compound, space group, case, functional, remark, surface energy σ [J/m2]
RuIrO4(100) surface, No. 113, 4.5 Å film, MACE-MPA-0 (machine-learned potential), -, 1.5
α-Li2O(110) surface, -, 4.9 Å film, SevenNet-l3i5 (machine-learned potential), -, 0.9
AlBN2(010) surface, No. 8, 4.0 Å film, MACE-MPA-0 (machine-learned potential), -, 2.1
PtNiGeSi(010) surface, No. 11, 5.3 Å film, PET-OMat-S (machine-learned potential), -, 1.3
ordered Ge0.5Sn0.5O2(001) surface, No. 14, 10.3 Å film, SevenNet-0+D3(BJ) (machine-learned potential), -, 1.5
MoAlB MAB phase(001) surface, -, 6.2 Å film, r²SCAN, doubtful: it includes the strain energy of another functional's geometry, 3.0
cristobalite-type GeO2(001) surface, No. 92, 7.3 Å film, PW91, doubtful: it includes the strain energy of another functional's geometry, 1.4
ordered Ga0.6Al0.4As(11-20) surface, No. 160, 6.1 Å film, PET-OMAD-S (machine-learned potential), -, 0.7
In2GaSb3(11-20) surface, No. 156, 4.5 Å film, LDA, doubtful: it includes the strain energy of another functional's geometry, 0.5
corundum-type In2O3(0001) surface, -, 14.6 Å film, MACE-MPA-0 (machine-learned potential), -, 1.1
Li2LuIn(110) surface, No. 225, 7.2 Å film, SevenNet-l3i5 (machine-learned potential), -, 0.7
IrSi(001) surface, No. 198, 7.1 Å film, LDA, doubtful: it includes the strain energy of another functional's geometry, 1.9